Simulation summary

GLLB-SC predicts that ilmenite-type NaNbO3 (remark: doubtful) has an average electron effective mass of 2.55 m_e. PBEsol gives Os [P63/mmc] (+2.25% biaxial strain in the (0001) plane) a lattice parameter along the a axis of 2.791 angstrom, a c-axis lattice parameter of 4.256 angstrom, a mass density of 22.00 g/cm3, a mean NN distance of 2.669 angstrom, a minimum distance from Os to its nearest neighbors of 2.669 angstrom and a distance from Os to its farthest first-shell neighbor of 2.791 angstrom. In experiments on unstrained Os (hcp, P63/mmc), the density is 22.57 g/cm³ (293 K). In experiments on unstrained Os (hexagonal, P63/mmc), a = 2.74 Å.